First-principles data

With PBEsol, we obtain for Pd4Se (P-421c) (+3.6% uniaxial strain along [001]) a near-Fermi-level density of states (DOS, window half-width ≈ 0.2 eV) of 0.454 states/eV per atom, an energy relative to the unstrained structure of 4.620 meV/atom and a uniaxial normal stress (compression negative) of 2.472 GPa.

Calculations on In$_4$N$_2$PAs (Pm) (+6.75% shear strain between [010] and [001]) with LDA yield a near-Fermi-level density of states (DOS, window half-width ≈ 0.2 eV) of 0.143 states/eV per atom, an energy relative to the unstrained structure of 8.746 meV/atom and a shear stress τ of 1.993 GPa.

Calculations on ScZr$_3$Ge$_2$ (P$\bar{4}$m2) with r2SCAN yield a near-Fermi-level density of states (DOS, window half-width ≈ 0.2 eV) of 0.725 states/eV per atom, a direction-averaged ω$_p$ of 3.317 eV, an intraband plasma energy for polarisation parallel to the basal plane of 3.731 eV, a Drude plasma frequency for light polarized along c of 2.272 eV, a direction-averaged resistivity scaling figure of merit (ρ$_{0λ}$) of 15.60 10⁻¹⁶ Ω m² and a ρλ perpendicular to the c-axis of 12.63 10⁻¹⁶ Ω m².

With LDA, we obtain for ScZrRuAu (P4mm) a near-Fermi-level density of states (DOS, window half-width ≈ 0.2 eV) of 0.776 states/eV per atom.